First-principles data

Formula  Space group  Functional  Remark  Result
Sc4Mg5Pd2  P2/m  r2SCAN  -  elastic stiffness constant C46 -2.4 GPa
Y2Hf3Ge4  P41212  r2SCAN  -  D(EF) 0.58 per eV per atom
Sr2IrCuGa4  Amm2  r2SCAN  -  cell volume per atom 21.1 Å³ per atom
Ba2AgAs  Fm-3m  r2SCAN+rVV10  -  dE_g/dP -10.4 meV/GPa; calculated volumetric deformation potential of the energy gap 0.39 eV; calculated V(∂Eg^dir/∂V) 0.85 eV; bulk modulus under hydrostatic loading 37.0 GPa
Cu2AsSeS2  Cmc21  r2SCAN  -  S NQCC (absolute value) 20.8 MHz; S NQR frequency ν_NQR (highest line) 10.5 MHz
CuGeSe3  P2_1/m  r2SCAN+rVV10  -  Cu 3d PDOS at EF (states/eV/Cu atom) 0.33; Ge 4s PDOS at EF (states/eV/Ge atom) 0.021; Ge 4p PDOS at EF (states/eV/Ge atom) 0.040; Se 4p PDOS at EF (states/eV/Se atom) 0.29
LaRhAuGe2  P4/nmm  r2SCAN  metallic, and in good metals electrons carry most of the heat  B/G ratio 3.03; longitudinal elastic wave velocity (vl) 4.23 km/s; transverse speed of sound 2.02 km/s; mean sound velocity vm 2.27 km/s; θD 250 K; theoretical minimum κL 0.63 W/(m K)
Ba2Bi2CuMgF14  C2/c  r2SCAN+U  -  shortest Mg–F bond length 1.91 Å; shortest Cu–F bond length 1.93 Å; shortest Bi–F bond length 2.21 Å; shortest Ba–F bond length 2.65 Å